With r²SCAN, we obtain for Mg replacing Al next to Si replacing Al in theta-alumina (in its lowest form at each charge) (remark: not checked against measurements) an Ω_rel at q = 0 of 2.9 Å³, a strain derivative of the formation energy in charge state 0 under tensile biaxial strain in the (001) plane of -86 meV/% and a slope of defect formation energy vs. axial tensile strain, uniaxial stress in the [100] direction, q = 0 of -29 meV/%. Calculations on the bound B–vacancy pair, with the vacancy on the Mo site, in Mo3Al intermetallic [Pm-3n] (B next to 11 Mo and 1 Al, one Al atom moved from its own site to a site of Mo) with r²SCAN (remark: rough, from a coarse k-mesh) yield an Ω_rel of -6.6 Å³. With HSEsol, we obtain for Cu replacing Zn next to Ga replacing Zn in wurtzite zinc oxide (in its lowest form at each charge) (remark: not checked against measurements) a relaxation volume in charge state +1 with the Fermi level at the valence band maximum of 0.7 Å³, a relaxation volume in charge state +1 with the Fermi level at the conduction band minimum of 3.1 Å³, a gradient of formation energy against tensile biaxial strain, (001) plane, charge +1, p-type limit (E_F at VBM) of -50 meV/%, a strain sensitivity of the defect formation energy under [100] uniaxial tensile stress, signed minimum over orientations (q = +1, Fermi level at VBM) of -27 meV/% and a strain coefficient of the formation energy (tension positive) for uniaxial loading along [100] with free lateral relaxation, most positive over orientations, charge +1, Fermi level at E_V of -6 meV/%. Calculations on Zn in an interstitial position in fluorite calcium fluoride (in the lowest form on its migration path) with r²SCAN (remark: a rival form or path lies close; an unsure charge correction; not checked against measurements) yield a relaxation volume in charge state +2 with the Fermi level at the valence band maximum of 16.0 Å³ and a relaxation volume in charge state +2 with the Fermi level at the conduction band minimum of 37.5 Å³. Calculations on Cu replacing Ga next to S replacing As in zinc blende gallium arsenide (in its lowest form at each charge) with HSE yield a relaxation volume in charge state -1 with the Fermi level at the valence band maximum of -9.7 Å³, a relaxation volume in charge state -1 with the Fermi level at the conduction band minimum of -28.5 Å³, a gradient of formation energy against tensile biaxial strain, (001) plane, charge -1, p-type limit (E_F at VBM) of 50 meV/%, a strain sensitivity of the defect formation energy under [110] uniaxial tensile stress, signed minimum over orientations (q = -1, Fermi level at VBM) of 24 meV/% and a strain coefficient of the formation energy (tension positive) for uniaxial loading along [110] with free lateral relaxation, most positive over orientations, charge -1, Fermi level at E_V of 26 meV/%. Calculations on Al replacing Y next to Hf replacing Y in cubic yttrium oxide (in its lowest form at each charge) with DD-r2SCAN (remark: not checked against measurements) yield a relaxation volume in charge state +1 with the Fermi level at the valence band maximum of -16.7 Å³, a relaxation volume in charge state +1 with the Fermi level at the conduction band minimum of -12.0 Å³, a biaxial strain coefficient of the defect formation energy ((001) plane, tensile positive), lowest value over all orientations, charge state +1, Fermi energy at the valence-band edge of 140 meV/%, a maximum dE_f/dε over defect orientations for biaxial tensile strain in the (001) plane, q = +1, E_F at the VBM of 183 meV/%, a strain sensitivity of the defect formation energy under [110] uniaxial tensile stress, signed minimum over orientations (q = +1, Fermi level at VBM) of -18 meV/% and a strain coefficient of the formation energy (tension positive) for uniaxial loading along [110] with free lateral relaxation, most positive over orientations, charge +1, Fermi level at E_V of 131 meV/%. With DD-r2SCAN, we obtain for a substitutional Be impurity next to a substitutional Ge impurity in diamond (carbon) (in its lowest form at each charge) an Ω_rel at q = 0 of 11.0 Å³, a strain derivative of the formation energy in charge state 0 under tensile biaxial strain in the (001) plane of -574 meV/%, a strain sensitivity of the defect formation energy under [110] uniaxial tensile stress, signed minimum over orientations (q = 0) of -409 meV/% and a strain sensitivity of the defect formation energy under [110] uniaxial tensile stress, signed maximum over orientations (q = 0) of -159 meV/%. With DD-r2SCAN, we obtain for a N-on-O antisite next to a N-on-O antisite in disilicon dinitride oxide (Si2N2O) [Cmc2_1] (in its lowest form at each charge) (remark: not checked against measurements) a relaxation volume in charge state +1 with the Fermi level at the valence band maximum of 8.1 Å³ and a relaxation volume in charge state +1 with the Fermi level at the conduction band minimum of 18.3 Å³. With r²SCAN, we obtain for P hopping between interstitial positions in purple plague (AuAl2) [Fm-3m] (at rest P takes a site of Au and pushes that atom out, at the highest saddle for diffusion in three dimensions, P next to 3 Al and 3 Au, host Al displaced off the lattice sites) (remark: rough, from a coarse k-mesh) an Ω_rel of 14.8 Å³. Calculations on F replacing N next to Ge replacing Ga in wurtzite gallium nitride (in its lowest form at each charge) with DD-r2SCAN (remark: not checked against measurements) yield a relaxation volume in charge state +1 with the Fermi level at the valence band maximum of 5.5 Å³, a relaxation volume in charge state +1 with the Fermi level at the conduction band minimum of 11.5 Å³, a gradient of formation energy against tensile biaxial strain, (001) plane, charge +1, p-type limit (E_F at VBM) of -165 meV/%, a strain sensitivity of the defect formation energy under [100] uniaxial tensile stress, signed minimum over orientations (q = +1, Fermi level at VBM) of -78 meV/% and a strain coefficient of the formation energy (tension positive) for uniaxial loading along [100] with free lateral relaxation, most positive over orientations, charge +1, Fermi level at E_V of -11 meV/%. With GGA-PBEsol, we obtain for a Zn-vacancy complex in silver (Ag) [Fm-3m] (in the lowest form on its migration path) (remark: a rival form or path lies close; this method missed its lab check) an Ω_rel of -8.1 Å³. With r²SCAN, we obtain for Mg replacing In next to a P-on-In antisite in cubic indium phosphide [F-43m] (in its lowest form at each charge) a relaxation volume in charge state -1 with the Fermi level at the valence band maximum of -14.8 Å³, a relaxation volume in charge state -1 with the Fermi level at the conduction band minimum of -28.5 Å³, a biaxial strain coefficient of the defect formation energy ((001) plane, tensile positive), lowest value over all orientations, charge state -1, Fermi energy at the valence-band edge of 54 meV/%, a maximum dE_f/dε over defect orientations for biaxial tensile strain in the (001) plane, q = -1, E_F at the VBM of 59 meV/%, a strain sensitivity of the defect formation energy under [110] uniaxial tensile stress, signed minimum over orientations (q = -1, Fermi level at VBM) of -3 meV/% and a strain coefficient of the formation energy (tension positive) for uniaxial loading along [110] with free lateral relaxation, most positive over orientations, charge -1, Fermi level at E_V of 62 meV/%. Calculations on Hf replacing Al next to Y replacing Al in wurtzite aluminum nitride (in its lowest form at each charge) with DD-r2SCAN (remark: not checked against measurements) yield an Ω_rel at q = 0 of 22.3 Å³, a strain derivative of the formation energy in charge state 0 under tensile biaxial strain in the (001) plane of -508 meV/%, a strain sensitivity of the defect formation energy under [100] uniaxial tensile stress, signed minimum over orientations (q = 0) of -194 meV/% and a strain sensitivity of the defect formation energy under [100] uniaxial tensile stress, signed maximum over orientations (q = 0) of -167 meV/%. Calculations on P replacing Si next to an O vacancy in zircon-type ZrSiO4 (in its lowest form at each charge) with DD-r2SCAN (remark: the spin is unsure; not checked against measurements) yield a relaxation volume in charge state -1 with the Fermi level at the valence band maximum of -1.2 Å³, a relaxation volume in charge state -1 with the Fermi level at the conduction band minimum of -5.5 Å³, a gradient of formation energy against tensile biaxial strain, (001) plane, charge -1, p-type limit (E_F at VBM) of 67 meV/%, a strain sensitivity of the defect formation energy under [100] uniaxial tensile stress, signed minimum over orientations (q = -1, Fermi level at VBM) of 11 meV/% and a strain coefficient of the formation energy (tension positive) for uniaxial loading along [100] with free lateral relaxation, most positive over orientations, charge -1, Fermi level at E_V of 53 meV/%. Calculations on Zr replacing Sc next to Zr replacing Sc in bixbyite scandium oxide (in its lowest form at each charge) with DD-r2SCAN (remark: not checked against measurements) yield a relaxation volume in charge state -1 with the Fermi level at the valence band maximum of 8.5 Å³ and a relaxation volume in charge state -1 with the Fermi level at the conduction band minimum of 7.2 Å³. With r²SCAN, we obtain for the bound Br–vacancy pair, with the vacancy on the Si site, in vanadium disilicide (VSi2) [P6_222] (Br next to 5 V and 9 Si) (remark: rough, from a coarse k-mesh) an Ω_rel of 6.5 Å³.